harmonic transition-state theory on optB88-vdW//rev-vdW-DF2 gives the reaction Ru(EtCp)(dmpd)* → Ru(EtCp)* + dmpd* on Ru(0001) precovered with 7.5 CO per nm² (1.59 nm² cell, dmpd: 2,4-dimethylpentadienyl) (remark: the same calculation in rev-vdW-DF2 missed its lab check on clean surfaces' barriers; the barrier may be too high, as the path starts above the reactants' lowest state; any barrier to entering the layer is left out; DFT didn't follow the whole path; may be too fast, as any rise to the separated fragments isn't counted) a common logarithm of the reaction probability per surface collision from the gas phase at 300 °C, layer blocking not included of -6.7. harmonic transition-state theory on rev-vdW-DF2 gives the reaction SiH3CH3* → CH3* + SiH3* on Si-terminated MnP-type RhSi(011) (axes b < a < c) precovered with 8.8 CH3 per nm² (slab cell with a surface area of 1.58 nm²) (remark: this method missed its lab check on clean surfaces' barriers; the layer has a lower arrangement that the search missed; counts from the reactant's rearranged layer; the top may be too high, as its layer is in a higher form than the reactant's; the search may have missed a lower arrangement of the layer; only an estimate, as no saddle converged) a common logarithm of the reaction probability per surface collision from the gas phase at 300 °C, layer blocking not included of -31.1.